DFT results

Within r²SCAN, Cd7S4Te3 [Imm2, #44] is found to have a hole effective mass mh* harmonically averaged over directions of 0.275 m₀ and an ω_max(Γ) of the simulation cell of 281.2 cm^-1.

Within PBEsol, ordered Ba0.2Sr0.2Ca0.6Te [Cm, #8] is found to have a hole effective mass mh* harmonically averaged over directions of 0.324 m₀, an ω_max(Γ) of the simulation cell of 186.7 cm^-1 and an excess enthalpy over a mechanical mixture of C2/m BaCa4Te5 and C2/m BaSr4Te5 of 4.885 meV per atom.

Ba3B2Sn3O12 [P-62m, #189] was studied in TASK (remark: doubtful), where its hole effective mass mh* harmonically averaged over directions equals 2.594 m₀.

NiSiS3 [C2/m] was studied in r²SCAN+rVV10 (remark: doubtful), where its hole effective mass mh* harmonically averaged over directions equals 1.993 m₀.